Computed values

compound & method & active surface dopant concentration N$_{s}$ [10¹⁹ cm⁻³] \\
\hline
30 nm of Ge with 4×10²⁰ cm⁻³ Ga on 1×10¹⁸ cm⁻³ P, after 0.003 s at 850 °C & VASP (LDA) & 38.1 \\
Si junction formed by a 0.0036 s drive-in at 1250 °C from a 20 nm layer with 1×10²¹ cm⁻³ P into a background doping of 1×10¹⁷ cm⁻³ B & r2SCAN solubility by mass action in a pair-diffusion simulation & 33.8 \\